First-principles data

At the DFT (LDA) level, a dilute Cu dopant in ZrMo$_2$C$_3$ (P6$_3$/mmc, no. 194) shows a heat of solution of Cu of 3.04 eV, a heat of solution of Cu at saturation of 3.04 eV, a change of volume by one atom of Cu of 8.4 Å³ and an excess of the heat at saturation over that from the element of 0.00 eV.
At the DFT (r2SCAN) level, a dilute Cu dopant in MnFe$_3$Co$_4$ (Im$\bar{3}$m, no. 229) shows a heat of solution of Cu of 0.82 eV, a heat of solution of Cu at saturation of 0.82 eV, a change of volume by one atom of Cu of 1.3 Å³ and an excess of the heat at saturation over that from the element of 0.00 eV.
At the DFT (r2SCAN) level, a dilute Cu dopant in NiIr$_7$ (Fm$\bar{3}$m, no. 225) shows a heat of solution of Cu of 0.32 eV, a heat of solution of Cu at saturation of 0.32 eV, a change of volume by one atom of Cu of -2.0 Å³ and an excess of the heat at saturation over that from the element of 0.00 eV.
According to DFT (r2SCAN), a dilute Cu dopant in ZnZr$_4$N$_3$ (P6$_3$/mmc, no. 194) has a heat of solution of Cu of 0.20 eV, a heat of solution of Cu at saturation of 0.36 eV, a change of volume by one atom of Cu of -2.3 Å³ and an excess of the heat at saturation over that from the element of 0.16 eV.
According to DFT-PBEsol, a dilute Cu dopant in Zr$_3$Ta$_8$C$_7$ (P$\bar{3}$m1, no. 164) has a heat of solution of Cu of 3.01 eV, a heat of solution of Cu at saturation of 3.01 eV, a change of volume by one atom of Cu of -2.5 Å³ and an excess of the heat at saturation over that from the element of 0.00 eV.
At the DFT (r2SCAN) level, a dilute Cu dopant in Re$_3$B$_4$ (P6$_3$/mmc, no. 194) shows a heat of solution of Cu of 2.43 eV, a heat of solution of Cu at saturation of 2.43 eV, a change of volume by one atom of Cu of -1.6 Å³ and an excess of the heat at saturation over that from the element of 0.00 eV.
According to DFT (r2SCAN), a dilute Cu dopant in HfTa$_2$C$_2$ (R$\bar{3}$m, no. 166) has a heat of solution of Cu of 3.15 eV, a heat of solution of Cu at saturation of 3.23 eV, a change of volume by one atom of Cu of 9.7 Å³ and an excess of the heat at saturation over that from the element of 0.07 eV.
According to DFT (r2SCAN), a dilute Cu solute in LuB2C2 (P4/mbm) has a heat of solution of Cu of 1.77 eV, a heat of solution of Cu at saturation of 1.78 eV, a change of volume by one atom of Cu of 2.0 Å³ and an excess of the heat at saturation over that from the element of 0.01 eV.
At the DFT (r2SCAN) level, a dilute Cu dopant in V$_5$B$_6$ (I4$_1$/amd, no. 141) shows a heat of solution of Cu of 2.02 eV, a heat of solution of Cu at saturation of 2.02 eV and a change of volume by one atom of Cu of 0.2 Å³.
At the DFT (r2SCAN) level, a dilute Cu dopant in ThCoC (P4$_2$/mmc, no. 131) shows a heat of solution of Cu of 0.40 eV, a heat of solution of Cu at saturation of 0.47 eV, a change of volume by one atom of Cu of 2.2 Å³ and an excess of the heat at saturation over that from the element of 0.07 eV.
According to DFT (r2SCAN), a dilute Cu solute in Co2FeAl (Fm-3m) has a heat of solution of Cu of 0.04 eV, a heat of solution of Cu at saturation of 0.10 eV, a change of volume by one atom of Cu of 5.0 Å³ and an excess of the heat at saturation over that from the element of 0.06 eV.
At the DFT (r2SCAN) level, a dilute Cu dopant in ReRuOs$_2$ (Cmcm, no. 63) shows a heat of solution of Cu of 1.01 eV, a heat of solution of Cu at saturation of 1.01 eV, a change of volume by one atom of Cu of -1.5 Å³ and an excess of the heat at saturation over that from the element of 0.00 eV.